First-principles data

## ordered CdS0.25Te0.75 [Pmm2, No. 25]
MS0 results
remark: doubtful: it includes the strain energy of another functional's geometry
formation enthalpy: -0.49 eV/atom

## Al2GaLu2N5 [R-3m, No. 166], under uniaxial strain of -2.4% in the [1-100] direction
HSE06 results
calculated direct gap Eg,dir: 2.998 eV